Calculated properties

r²SCAN run on TlLi2PS4 (space group I-42m, #121) finished: mean Bader basin volume (Li) = 4.1 Å³, mean Bader basin volume (Tl) = 28.6 Å³, mean Bader basin volume (P) = 10.3 Å³, mean Bader basin volume (S) = 31.7 Å³
r²SCAN run on Fe2MnV (space group P4/mmm, #123) finished: quadrupole coupling size (Mn) = 9.99 MHz, highest NQR line (Mn) = 3.00 MHz, field gradient Vzz (Fe) = 4.62 ×10²¹ V/m², field gradient's asymmetry (Fe) = 0.80
r2SCAN+U+rVV10 run on MnSr2Cl6 (space group P21/c, #14) finished: mean Bader basin volume (Sr) = 18.3 Å³, mean Bader basin volume (Mn) = 10.9 Å³, mean Bader basin volume (Cl) = 29.7 Å³
r2SCAN+U run on TiCu3O4 (space group Pnnm, #58) finished: mean Bader basin volume (Cu) = 13.5 Å³, mean Bader basin volume (Ti) = 6.8 Å³, mean Bader basin volume (O) = 11.6 Å³
r²SCAN run on AlGaSc (space group Pnma, #62) finished: colour CIELAB (L*) = 77, colour CIELAB (a*) = 1, colour CIELAB (b*) = -1, colour CIELAB (C*) = 1
r2SCAN shifted to the HSE06 gap run on CaNpO2(SeO3)2 (space group P-1) finished: refractive index at 589 nm (at 33° from c) = 1.86, refractive index at 589 nm (at 34° from a) = 1.93, refractive index at 589 nm (at 20° from b) = 1.96
r²SCAN run on Ag2Cs3HP4O14 (space group P-1, #2) finished: nearest neighbours (H–O) = 1.20 Å, nearest neighbours (P–O) = 1.49 Å, nearest neighbours (Ag–O) = 2.13 Å, nearest neighbours (Cs–O) = 3.00 Å
r2SCAN+rVV10 run on Cs7SbH2Br2 (space group Imm2, #44) finished: energy above hull = 73 meV/atom, cohesive energy = 2.23 eV/atom, density = 3.61 g/cm³, formation energy with spin-orbit coupling = -0.906 eV/atom